crystal & case & functional & remark & result \\
\hline
Σ17 (334)[1-10] symmetric tilt grain boundary in CsCl-type IrAl & - & LAK + Landauer transport & the same calculation in r2SCAN missed its lab check on pure metals' clean boundaries; may not be converged & Sharvin-corrected specific resistance 11.0 fΩ m²; average electron reflection coefficient 75.6 %; conductance per area from the Landauer formula 0.06881 ×10¹⁵ S/m² \\
bcc Mo(110) / 9 atomic planes of O-terminated monoclinic MoO2(010) / bcc W(110) junction & listed from the bottom up, matched at 12:3:12 surface cells, strained by up to 3.8%, each crystal's close-packed rows turned from the last one's by 12° then 12° & LDA + Landauer transport & the same calculation in r2SCAN missed its lab check on sharp joins of pure metals; an idealized interface; a layer is distorted or partly rebuilt; its magnetic state is unsure; a lower structure may exist & Sharvin-corrected specific resistance 3.79 fΩ m²; R̄ (incident from bottom Mo) 82.8 %; mean electron reflectance for downward incidence from the upper W 77.5 %; conductance per area from the Landauer formula 0.2118 ×10¹⁵ S/m² \\
the Σ19 (116)[1-10] symmetric tilt grain boundary in bcc Ta & - & r2SCAN + Landauer transport & this method missed its lab check & Sharvin-corrected specific resistance 0.669 fΩ m²; average electron reflection coefficient 54.1 %; conductance per area from the Landauer formula 0.8091 ×10¹⁵ S/m² \\
fcc Cu(111)/bcc Mo(110)/fcc Cu(111) sandwich with 2 atomic layers of Mo & listed from the bottom up, matched at 10:8:10 surface cells, strained by up to 1.1%, each crystal's close-packed rows turned from the last one's by 6° then 6°, the two leads twinned & LAK + Landauer transport & the same calculation in r2SCAN missed its lab check on sharp joins of pure metals; an idealized interface & Sharvin-corrected specific resistance 0.518 fΩ m²; average electron reflection coefficient 36.5 %; conductance per area from the Landauer formula 0.7053 ×10¹⁵ S/m² \\
the hcp Ru(0001) / C40 NbSi2(0001) junction & listed from the bottom up, matched at 3:1 surface cells, strained by up to 1.2%, close-packed rows parallel & r2SCAN + Landauer transport & this method missed its lab check on sharp joins of pure metals; an idealized interface; a lower structure may exist & Sharvin-corrected specific resistance 3.35 fΩ m²; R̄ (incident from bottom Ru) 88.3 %; average electron reflection probability on incidence from the upper NbSi$_{2}$ 43.3 %; conductance per area from the Landauer formula 0.1965 ×10¹⁵ S/m² \\
fcc Ir(111) / 4 atomic planes of W2N (fcc metal with ordered N in half of its octahedral holes)(001) / fcc Ir(111) junction & listed from the bottom up, matched at 15:5:15 surface cells, strained by up to 2.8%, each crystal's close-packed rows turned from the last one's by 4° then 4°, the two leads aligned & PBEsol + Landauer transport & the same calculation in r2SCAN missed its lab check on sharp joins of pure metals; an idealized interface; a layer is distorted or partly rebuilt & Sharvin-corrected specific resistance 2.80 fΩ m²; average electron reflection coefficient 84.5 %; conductance per area from the Landauer formula 0.3020 ×10¹⁵ S/m² \\
the asymmetric 48.6° grain boundary (2 -5 0)/(-14 -1 8) (Σ87) in L12 Al3Sc & - & PBEsol + Landauer transport & the same calculation in r2SCAN missed its lab check on pure metals' clean boundaries & Sharvin-corrected specific resistance 1.85 fΩ m²; 1 − T̄ for electrons incident from the (2 $\bar{5}$ 0) grain (T̄ = mean transmission probability) 51.9 %; 1 − T̄ for electrons incident from the ($\bar{1}$4 $\bar{1}$ 8) grain (T̄ = mean transmission probability) 51.7 %; conductance per area from the Landauer formula 0.2795 ×10¹⁵ S/m² \\
Σ7 (321)[-111] symmetric tilt grain boundary in CsCl-type RuAl & - & LAK + Landauer transport & the same calculation in r2SCAN missed its lab check on pure metals' clean boundaries & Sharvin-corrected specific resistance 1.18 fΩ m²; average electron reflection coefficient 61.7 %; conductance per area from the Landauer formula 0.5218 ×10¹⁵ S/m² \\